HSE12s run on Cd3AsClI2 (Pm, No. 6) (remark: without LO-TO splitting) finished: highest optical phonon frequency at Γ = 239 cm^-1